Crystal; Symmetry; Case; Method; Remark; Result
Sc3HfPd4; No. 166; (11-20)-oriented surface, film thickness 4.6 Å; DFT (PBEsol); -; surface energy γ 1.4 J/m²
Sr2Ti2As2OF2; No. 139; (100)-oriented surface, film thickness 6.0 Å; r2SCAN meta-GGA; -; D(E) averaged from about 0.2 eV below to about 0.2 eV above EF 0.547 states/eV per atom
PdF3; No. 150; (10-10)-oriented surface, film thickness 10.9 Å; HSE06 hybrid DFT; -; calculated energy gap 0.0 eV
SnCoGe; No. 216; (110)-oriented surface, film thickness 6.2 Å; optB88-vdW; doubtful: the k-mesh, or the interpolation on it, may be too coarse; D(E) averaged from about 0.2 eV below to about 0.2 eV above EF 0.775 states/eV per atom
Ti2CSb; No. 166; (11-20)-oriented surface, film thickness 9.6 Å; HSE06 hybrid DFT; -; electron work function 4.0 eV
Pt3Si; Pnma; (001) surface, 13.8 Å film; WC; doubtful: it includes the strain energy of another functional's geometry; surface energy γ 2.1 J/m²
Al2GeTe; I-42d; (110) surface, 6.3 Å film; DFT (PBEsol); -; surface energy γ 0.7 J/m²
GaAl2P2Sb; No. 119; -; WC; -; me* 0.35 m0